DFT results

- bare GaSb(110) surface, recoil ejection of Ga from the surface, single recoil event of 5.505 eV, Ga knocked outward at 0° to the surface normal, starting 0.77 Å below the highest atom, 3 Ga-Sb bonds to the substrate, 1.58 nm² supercell at 0 K: r2SCAN molecular dynamics rise of the Ga (at 14.65 fs) 0.56 Å, rise of the Ga (at 27.32 fs) 1.00 Å, rise of the Ga (at 44.29 fs) 1.54 Å, rise of the Ga (at 62.57 fs) 2.07 Å, rise of the Ga (at 78.45 fs) 2.51 Å, rise of the Ga (at 98.88 fs) 3.04 Å